Simulation summary

Compound, Case, Theory, Remark, "Energy change on filling the oxygen vacancy from ½F2 (charge 0 before and +1 after, Fermi level at the conduction band edge, negative if favourable) [eV]", "Energy change on filling the oxygen vacancy from ½F2 (charge +2 before and +1 after, Fermi level at the conduction band edge, negative if favourable) [eV]"
F occupying the oxygen site in a-InGaZnO4 cooled from the melt at 3 K/ps, "at an O site originally bonded to Ga at 1.87 Å, Zn at 2.06 Å, In at 2.12 Å", r2SCAN, a learned potential made the glass; not checked against measurements; one site in one model; includes a lasting rearrangement of the glass, -4.91, -4.65